First-principles data

With DFT (r2SCAN), we obtain for Y substituting for Ta in Ta3Sn (Pm-3n) (1 in 24) a density of states within about 0.4 eV of the Fermi level of 0.905 states/eV per atom.
With DFT (PBEsol), we obtain for Mg2AgAlSe4 (I-42m) a mean electron mass of 0.16 m_e.
Calculations on neutral antisite platinum on the aluminum sublattice in trigonal Zr3PtCu2Al3 (P31m) (27-atom cell) with HISS yield a density of states within about 0.4 eV of the Fermi level of 0.473 states/eV per atom.
With DFT (r2SCAN), we obtain for a neutral interstitial nitrogen atom in orthorhombic Ti5NbRu6 (Immm) (24-atom cell) a largest shift of a host atom of 0.386 Å.
Calculations on Al substituting for Cd in BeCdGe2As4 (I-4) (1 in 5) with DFT (PBEsol) yield a computed widest gap near the Fermi level of 0.321 eV and a computed gap between filled and empty levels of 0.000 eV.
With BEEF-vdW, we obtain for orthorhombic MnFeCo20Ni2 (Amm2) a density of states within about 0.4 eV of the Fermi level of 1.110 states/eV per atom, a spin polarisation near the Fermi level of -39.08 % and a largest spin moment on one atom of 2.255 μB.
Calculations on a (110)-oriented surface of tetragonal Mn4Co3Ni (P4/mmm) (4.0 Å film) with PBEsol+SOC yield a net moment of 2.72 μB/atom.
With HISS+SOC, we obtain for monoclinic RhSbSe4 (C2/m) a computed band gap of 0.85 eV.